We ran r2SCAN on Ac$_{2}$IF$_{5}$ [Immm] and found that its energy above the hull (EAH) is 38 meV/atom, its E$_{coh}$ is 5.69 eV/atom, its ρ is 6.64 g cm⁻³ and its spin-orbit-corrected formation energy per atom is -4.093 eV/atom.